[the learned potential PET-MAD, at its own relaxed structure and not DFT's] CaAl2O4 (R-3m): volume, as a learned potential alone relaxes it = 10.89 Å³ per atom, formation energy, as a learned potential alone relaxes it = -3.251 eV per atom, energy above rivals, as a learned potential alone relaxes it = 71 meV per atom
[a learned potential, which relaxed it where DFT didn't] Sr2MnO3 (No. 15): volume, as a learned potential alone relaxes it = 14.84 Å³ per atom, formation energy, as a learned potential alone relaxes it = -2.647 eV per atom, energy above rivals, as a learned potential alone relaxes it = 59 meV per atom
[a learned potential, which relaxed it where DFT didn't] KTlPb2S3 (No. 9): volume, as a learned potential alone relaxes it = 29.64 Å³ per atom, formation energy, as a learned potential alone relaxes it = -0.610 eV per atom, energy above rivals, as a learned potential alone relaxes it = 30 meV per atom
[the learned potential PET-MAD, at its own relaxed structure and not DFT's] Ba3Al2O6 (No. 2): volume, as a learned potential alone relaxes it = 18.01 Å³ per atom, formation energy, as a learned potential alone relaxes it = -3.122 eV per atom, energy above rivals, as a learned potential alone relaxes it = 16 meV per atom